K2Ti4O9 (C2/c), temperature: 300 by r²SCAN+U → largest eigenvalue of κ_lat (r2SCAN+U, phonon BTE, T = 300 K) 2.16 W/(m K), average κL at room temperature without isotope scattering (r2SCAN+U, phonon BTE) 1.43 W/(m K), four-phonon contribution to the total scattering rate of heat-carrying phonons at room temperature (BTE, r2SCAN+U) 14.0 %, MFP above which phonons contribute half of κL at room temperature from the Boltzmann transport equation with r²SCAN+U 2.6 nm, lattice thermal conductivity along the a axis at room temperature from the Boltzmann transport equation with r2SCAN+U 1.97 W/(m K), lattice thermal conductivity along the b axis at room temperature (BTE, r2SCAN+U) 0.55 W/(m K)
CuAu-ordered GaSb₀.₅As₀.₅ (P-4m2) by HSE06+D3 → ΔHf -0.3 eV per atom
FePdP (P-62m), gap: HSE06 by r²SCAN, with independent particles → thickness needed to block 193 nm light to OD 3 55 nm, film refractive index at 193 nm 2.26, 193 nm k value of the film 1.90
Sc₂O₂Se (P-3m1) by DD-RSH-CAM with spin-orbit coupling → theoretical bandgap difference (lowest direct − fundamental, DD-RSH-CAM) 0.63 eV
V3Cr3GeSi (Ia-3) by r²SCAN, quasi-harmonic to first order → αV/3 at room temperature (r2SCAN) 7.2 ppm/°C, r2SCAN average linear TEC in the range 300–1000 K 8.1 ppm/°C, Grüneisen γ (300 K, r²SCAN) 1.64, r2SCAN thermal pressure coefficient at room temperature 4.92 MPa/K
Hg₂SiSe₄ (Pc) by HSE06 → theoretical bandgap 1.7 eV
TiVO₄ (P-42₁m) by r²SCAN+U → theoretical density 4.45 g/cm3, formation energy ΔEcp relative to the most competing phases 20 meV atom⁻¹
GdCr₂SbO₆ (Pc) by r²SCAN → shear modulus 90 GPa, E 231 GPa
CaHfF₆ (Fm-3m) by r²SCAN → ΔHf -4.2 eV per atom
Pd₅Cu₂In₂ (P4₂/mnm), (201) slab by r²SCAN → specific surface energy 1.4 J m-2
CsKZn2As2 (P-3m1), (0001) surface by r²SCAN+rVV10 → work function 1.2 eV
RbNaNb2Se4 (P63/mmc) by r²SCAN+rVV10 → shear modulus 44 GPa, E 108 GPa
Ga2GeAs2 (Imm2) by HSE06 → theoretical lowest direct bandgap 1.22 eV
LiAg₂AuSi₂P₄ (C2) by r²SCAN → magnetic moment per atom 0.0 μB/atom
ordered NiAlGe₀.₅Si₀.₅ (Pnma) by r²SCAN → theoretical density 5.33 g/cm3, formation energy ΔEcp relative to the most competing phases 37 meV atom⁻¹, E_coh 4.63 eV per atom, density of states at the Fermi level 0.28 per eV per atom
monoclinic CuO by r²SCAN+U with independent particles and r²SCAN+U's gap, at long wavelengths → independent-particle birefringence Δn in the long-wavelength limit 0.443, zero-frequency IPA refractive index n(0) 2.59 [lab value: size of the birefringence 0.54 (tenorite, single crystal), refractive index 2.63 (tenorite, at 589 nm, single value given for biaxial crystal)]